DFT results

Crystal, System, Theory, Remark, Surface-normal component of the infrared intensity per cell [km/mol]
low-cristobalite SiO2(101) (single-silanol coverage: 4.9 nm⁻²), "band of the bend of OH bonded to Hf and Si (one mode per cell) at the reacting site after the step Hf-O-H* + Ti(OMe)4 → Hf-O-Ti(OMe)3* + MeOH (earlier: HfCl4 binds at O-H and loses Cl as HCl, then H2O replaces the grafted group's Cl with OH, releasing HCl (three times)), in-plane cell area of 1.6 nm²", r²SCAN+rVV10, not checked against measurements; the product may have lower forms, 5.5